crystal & symmetry & functional & result \\
\hline
Ge2AsSe & R-3m, rhombohedral & DFT (PBEsol) & bulk modulus K 75 GPa \\
Cs6ZnTl6Ge6 & R-3 & DFT (r2SCAN) & shear modulus 4 GPa; Young's modulus of elasticity 11 GPa \\
MgCo6Ge6 & P-62m, hexagonal & DFT (r2SCAN) & shear modulus 100 GPa; Young's modulus of elasticity 252 GPa \\
HfMo3O8 & P3m1, trigonal & DFT (r2SCAN) & ρ 7.18 g/cm³; E_hull (compound itself excluded from the hull) 35 meV atom⁻¹; cohesive energy (E_coh) 6.33 eV atom⁻¹ \\